Simulation summary

[RPBE+D4] Cu(111)/double-layer graphene coincidence interface containing Al, one solute atom per 0.66 nm², matched at 12:13 surface cells, rotated by 16.1°, graphene strained by -1.5% and -1.5% (remark: not checked against measurements; an idealized interface, with no sites tried inside the graphene): lowest segregation energy, referenced to a substitutional site in bulk Cu (negative values favour segregation) = -0.09 eV
[DFT (r2SCAN)] Ge impurity at the Σ5 (210)[001] symmetric tilt grain boundary in face-centered cubic Cu, one solute atom per 0.86 nm² (remark: this method missed its lab check): lowest segregation energy, referenced to a substitutional site in bulk Cu (negative values favour segregation) = -0.42 eV
[DFT (r2SCAN)] S at the Ta-terminated Cu(111)/B1-TaN(111) coincidence interface, substituting on the most open Cu site, one solute atom per 0.72 nm², matched at 13:9 surface cells, rotated by 13.9°, TaN strained by -2.3% and -2.3% (remark: not checked against measurements; an idealized interface, with no sites tried inside the TaN; the partner has distorted): ΔE_seg (bulk Cu substitutional reference, negative = exothermic segregation) = -0.49 eV
[DFT (r2SCAN)] interfacial Ru in the Cu(111)/bcc-Ta(110) coincidence-lattice supercell, substituting on the most open Cu site, one solute atom per 0.78 nm², matched at 14:10 surface cells, rotated by 10.2°, Ta strained by 3.1% and -2.7% (remark: not checked against measurements; an idealized interface, with no sites tried inside the Ta): ΔE_seg (bulk Cu substitutional reference, negative = exothermic segregation) = -1.23 eV
[DFT (r2SCAN)] In at the coincidence interface of Cu(111) with Ti-terminated TiN(111), most stable interstitial site, one solute atom per 0.66 nm², matched at 4:3 surface cells, rotated by 30°, TiN strained by -2.4% and -2.4% (remark: not checked against measurements; an idealized interface, with no sites tried inside the TiN): ΔE_seg (bulk Cu substitutional reference, negative = exothermic segregation) = 1.15 eV
[DFT (r2SCAN)] Co at the coincidence interface of Cu(111) with Ru(0001), substituting on the most open Cu site, one solute atom per 0.72 nm², matched at 13:12 surface cells, rotated by 16.1°, Ru strained by -2.7% and -2.7% (remark: not checked against measurements; an idealized interface, with no sites tried inside the Ru): ΔE_seg (bulk Cu substitutional reference, negative = exothermic segregation) = -0.13 eV